DFT results

According to rVV10, a freestanding sheet of orthorhombic WMoS4 [#35] (4 ML) has a valence band maximum below the vacuum level of 5.39 eV.

According to hybrid DFT (HSE06), tetragonal CeRh2Sn2 [#129] has a theoretical electronic band gap of 0.00 eV.

According to r2SCAN-L, tetragonal CaPdCuGa2 [#119] has a density of states within about 0.2 eV of the Fermi energy of 0.448 states/eV per atom.

According to N12, Si at the Ge position (Si_Ge) in rhombohedral K4Au7Ge2 [#166] (1 out of 4) (remark: doubtful: it includes the strain energy of another functional's geometry) has a substitutional energy of -0.12 eV.

At the hybrid DFT (HSE06) level, a (110)-oriented orthorhombic IrRh3 surface [#47] (10.9 Å thick film) shows a theoretical electronic band gap of 0.00 eV.

At the rVV10 level, a neutral Se vacancy (site 2 of 2) in Hf5S8Se2 [P3m1] (45-atom cell) (remark: doubtful: the moment doesn't fit the electron count, so bands are partly filled on this k-mesh) shows a net spin magnetisation per cell of 1.28 μB and a largest atomic spin magnetic moment of 0.166 μB.

At the DFT (r2SCAN) level, orthorhombic Pd7AuNi4Zn4 [#71] (small pair separation) (remark: doubtful: the cells may differ in a second way, such as a distortion that only some of them made, so their differences needn't come from the stated change) shows a defect–defect interaction energy (negative if attractive) of -0.231 eV.

At the DFT (r2SCAN) level, Na at the Ta position (Na_Ta) in theta-TaN (1 out of 18) shows a density of states within about 0.4 eV of the Fermi energy of 0.205 states/eV per atom.